Calculated properties

formula  symmetry  case  method  remark  result
AlTaS₂Se₂  -  two-dimensional crystal  PBE  -  nearest-neighbor distance averaged over all atoms 2.469 Å; thickness between the outermost atoms 3.033 Å; lattice parameter a 3.480 Å; b 6.241 Å; average of the 5 shortest interatomic distances from the Al site 2.483 Å
Bi₂Te₃ (bismuth telluride)  -  two-dimensional crystal, isotropic in-plane strain of -1%  HSE03  -  electron affinity 4.1 eV
orthorhombic PrCo₈P₅  Pmmn  -  PBE  -  lattice parameter a 3.554 Å; b 10.44 Å; c-axis length 9.241 Å
HfZrO4  P-4m2  +0.8% uniaxial strain along [001]  PBE  -  lattice parameter a 3.603 Å; c-axis length 5.297 Å; crystallographic density D_x 8.060 g/cm3; nearest-neighbor distance averaged over all atoms 2.069 Å; shortest Hf–X distance (X in the first shell) 2.063 Å; longest Hf–neighbour distance in the first coordination sphere 2.063 Å
W3Ag  Cmmm  at 4.5 GPa  PBE  -  density of states N(E) averaged over approximately E_F ± 0.2 eV 0.613 states/eV per atom; average Fermi velocity 5.358 10⁵ m/s
trigonal ordered Cd₀.₇₅Zn₀.₂₅Se₀.₇₅Te₀.₂₅  P3m1  -  PBEsol  -  Θ_D (elastic) 188.6 K
orthorhombic SnPbGe₂  Pmn2₁  biaxial ε_∥ = -2%, (001) plane  r²SCAN  -  density of states N(E) averaged over approximately E_F ± 0.2 eV 0.076 states/eV per atom; ΔE vs. the undeformed cell 6.604 meV per atom; mean in-plane stress σ_∥ (positive = tensile) -1.669 GPa
cubic Li₂WO₄ (lithium tungstate)  Fd3̄m  biaxial ε_∥ = +2.4%, (001) plane  HSE06@PBE  -  calculated lowest direct band-gap energy E_dir 6.477 eV
rhombohedral KLaO₂  R3̄m  in the unit cell of KGdO₂  PBEsol  -  softest optical mode frequency at q = 0 (negative if unstable) 112.1 cm⁻¹
NiCuAl  I4mm  -1% biaxial strain in the (100) plane  SCAN  -  density of states N(E) averaged over approximately E_F ± 0.2 eV 0.439 states/eV per atom; average Fermi velocity 6.720 10⁵ m/s
1T-tantalum diselenide  P3̄m1  biaxial ε_∥ = -3%, (0001) plane  LDA  -  softest optical mode frequency at q = 0 (negative if unstable) 160.8 cm⁻¹
hexagonal ordered Ta₀.₅Nb₀.₅Co₃  P6̄m2  -  PBE  doubtful: it includes the strain energy of another functional's geometry  E_f -0.2 eV atom⁻¹